{"formula": "SiCl3CH2CHCH2* on Si-terminated NiSi2(111)", "xc": "RPBE//rev-vdW-DF2", "remark": "the same calculation in rev-vdW-DF2 missed its lab check", "adsorption energy (negative if bound) [eV]": 0.02, "formation energy (against CH4(g), SiH4(g), HCl(g) and H2(g)) [eV]": 1.15}